First-principles data

* gas-phase reaction MnBr(CO)5 → Mn(CO)5 + Br: PBE0-D3(BJ) Mn-Br distance to the leaving ligand in the reactant 2.494 Å, total Wiberg-Mayer bond order to the leaving ligand 0.41, relaxed force constant of the bond that breaks 143 N/m, Bader charge on the leaving ligand in the reactant -0.50 e, electronic dissociation energy to unrelaxed fragments 281 kJ/mol